DFT results

r²SCAN+rVV10 gives a freestanding (001)-oriented tetragonal Hf0.5Zr0.5O2 (P42/nmc) thin film with a thickness of 6 cation layers (1 HF adsorbed on each side of the slab per 26 Å² cell, Hf and Zr on alternating planes, indexed to a 3.6 × 3.6 × 5.2 Å bulk cell) (remark: not checked against measurements; the film left that phase as it relaxed, and what it became depends on the search; sensitive to the arrangement of H) an absolute vacuum-level difference between the two surfaces of 0.14 eV.